K2Lu3O(PO4)3 (P63/m, #176) / r2SCAN / electronic permittivity 3.02 / lowest optical vibration at Γ 79 cm⁻¹ / highest vibration at Γ, with the longitudinal shift 1184 cm⁻¹
BiSeI (Cmc21, #36) / r2SCAN / electronic permittivity 8.02
LiAlSiSe4 (I222, #23) / r2SCAN / electronic permittivity 4.65
fergusonite YNbO4 / r2SCAN / electronic permittivity 4.47 / lowest optical vibration at Γ 131 cm⁻¹ / highest vibration at Γ, with the longitudinal shift 844 cm⁻¹
lithium thallium telluride LiTlTe (Pnma, #62) / r2SCAN / electronic permittivity 10.61
Sc2UO5F2 (P4/mmm) / r2SCAN / electronic permittivity 3.62 / lowest optical vibration 23 cm⁻¹ / highest vibration at Γ, with the longitudinal shift 808 cm⁻¹ / largest principal refractive index 1.98 / largest principal Born charge of Sc 5.74 e
potassium lithium indium arsenide KLi2In2As3 (P-4m2, #115) / r2SCAN / electronic permittivity 9.26 / lowest optical vibration 51 cm⁻¹ / highest vibration at Γ, with the longitudinal shift 411 cm⁻¹ / frequency of K in step with its own copies 76 cm⁻¹
rubidium bismuth oxide RbBiO2 (C2/c, #15) / HSE06 / electronic permittivity 3.43 / lowest optical vibration at Γ 55 cm⁻¹ / highest vibration at Γ, with the longitudinal shift 614 cm⁻¹
Li3BiBrCl5 (P1, #1) / r2SCAN / electronic permittivity 3.47 / lowest optical vibration at Γ 62 cm⁻¹ / highest vibration at Γ, with the longitudinal shift 346 cm⁻¹ / mean frequency of the polar vibrations 107 cm⁻¹
YAg3(CN)6 (R-3m, #166) / r2SCAN / electronic permittivity 2.33 / lowest optical vibration at Γ 23 cm⁻¹ / highest vibration at Γ, with the longitudinal shift 2223 cm⁻¹
sodium lithium tantalum oxide NaLi6TaO6 (R-3m, #166) / r2SCAN / electronic permittivity 3.14 / lowest optical vibration at Γ -88 cm⁻¹ / highest vibration at Γ, with the longitudinal shift 764 cm⁻¹
Zr(SCN)2S (P-1, #2) / r2SCAN / electronic permittivity 5.00
lithium thallium selenide LiTlSe (P4/nmm, #129) / LDA / electronic permittivity 9.89 / lowest optical vibration at Γ 36 cm⁻¹ / highest vibration at Γ, with the longitudinal shift 400 cm⁻¹ / mean frequency of the polar vibrations 58 cm⁻¹
LiClO4 (Pna21, #33) / r2SCAN / electronic permittivity 2.28 / lowest optical vibration 68 cm⁻¹ / highest vibration at Γ, with the longitudinal shift 1219 cm⁻¹ / polar coupling factor 1/ε∞ − 1/ε0 0.280
TaNbO2Cl4 (P-1, #2) / r2SCAN / electronic permittivity 4.95
CaO2 (Pnma) / HSE06 / electronic permittivity 2.97 / lowest optical vibration at Γ 29 cm⁻¹ / highest vibration at Γ, with the longitudinal shift 960 cm⁻¹
CsHfF5 (Cmm2) / r2SCAN / electronic permittivity 2.30 / lowest optical vibration at Γ -66 cm⁻¹ / highest vibration at Γ, with the longitudinal shift 639 cm⁻¹
CdCl2-type CdBr2 / r2SCAN / electronic permittivity 3.83
Li-Nb-Rh-Tl compound LiNbRhTl (F-43m, #216) / r2SCAN / electronic permittivity 25.35 / lowest optical vibration at Γ 151 cm⁻¹ / highest vibration at Γ, with the longitudinal shift 394 cm⁻¹
indium sulfide In2S3 (I41/amd, #141) / r2SCAN / electronic permittivity 6.35; vs experiment: electronic permittivity 6.5
cesium potassium selenide CsK3Se2 (Pn-3m, #224) / r2SCAN / electronic permittivity 3.18
half-Heusler LiMgBi (F-43m) / r2SCAN / electronic permittivity 9.76
lutetium scandium tungsten nitride LuScW2N6 (Pc, #7) / r2SCAN / electronic permittivity 12.19
TiGeO4 (Pmmm, #47) / r2SCAN / electronic permittivity 5.48 / lowest optical vibration at Γ 19 cm⁻¹ / highest vibration at Γ, with the longitudinal shift 847 cm⁻¹ / mean frequency of the polar vibrations 20 cm⁻¹
Cs2Sr2W3O12 (C2) / r2SCAN / electronic permittivity 2.74 / lowest optical vibration at Γ 38 cm⁻¹ / highest vibration at Γ, with the longitudinal shift 949 cm⁻¹
CaCd2P2 (P-3m1) / r2SCAN / electronic permittivity 9.92 / lowest optical vibration at Γ 77 cm⁻¹ / highest vibration at Γ, with the longitudinal shift 309 cm⁻¹ / mean frequency of the polar vibrations 193 cm⁻¹
Sr(ClO3)2 (Fdd2, #43) / r2SCAN / electronic permittivity 2.60
NaLi(NO3)2 (R-3, #148) / r2SCAN / electronic permittivity 2.38 / lowest optical vibration 113 cm⁻¹ / highest vibration at Γ, with the longitudinal shift 1494 cm⁻¹ / polar coupling factor 1/ε∞ − 1/ε0 0.251
K2BC3N3 (Fdd2, #43) / r2SCAN / electronic permittivity 2.88
thallium palladium sulfide TlPd2S3 (R-3m, #166) / r2SCAN / electronic permittivity 13.49
Sc(SCN)2Cl (C2/m, #12) / r2SCAN / electronic permittivity 3.67
potassium bismuth titanium oxide KBiTi2O6 (P1, #1) / r2SCAN / electronic permittivity 5.57 / lowest optical vibration 32 cm⁻¹ / highest vibration at Γ, with the longitudinal shift 865 cm⁻¹ / largest principal Born charge of Ti 8.34 e / largest principal refractive index 2.44